Calculated properties

Crystal  Method  Remark  Result
Ni migration in bulk Cu  RPBE  the same calculation in r2SCAN missed its lab check  sum of migration energy and any defect formation energy 1.98 eV
diffusion of Ga along the (10-12)[1-210] symmetric tilt GB in hcp Ru  RPBE  the same calculation in r2SCAN missed its lab check  diffusion activation energy along [1-210], including any defect formation 3.25 eV; diffusion activation energy along [10-1-1], including any defect formation 3.64 eV